## ST12 C
PBE+D3 results
total energy with respect to the R-3 structure: 68.60 meV/atom

## ferroelectric LiNbO3, starting from the monoclinic Cc structure
WC results
remark: doubtful: it includes the strain energy of another functional's geometry
total energy with respect to the R-3 structure: -21.59 meV/atom

## VOF (space group Pnma)
DFT (PBEsol) results
remark: doubtful: it includes the strain energy of another functional's geometry
total energy with respect to the R-3 structure: -30.25 meV/atom

## cubic perovskite CdTiO3 (space group Pm-3m)
DFT-LDA results
remark: doubtful: it includes the strain energy of another functional's geometry
total energy with respect to the R-3 structure: 203.9 meV/atom